Simulation summary

| Formula | Space group | System | Method | Remark | Change in the relaxed work of separation per P atom (its segregation energy from the crystal to the new surface, negative if it embrittles) [eV] | Relative change in the relaxed work of separation (from the pure crystal's) [%] |
|---|---|---|---|---|---|---|
| cubic Rh | Fm-3m | (111) cleavage through a layer of substitutional P on Rh sites, Γ_P = 4.0 nm⁻² (1 per 4 primitive 2D cells), cell charge q = 0, cleaved between atomic planes spaced by 2.19 Å | PBEsol on rescaled r2SCAN geometries | the same calculation in r2SCAN missed its lab check | -1.29 | -17.1 |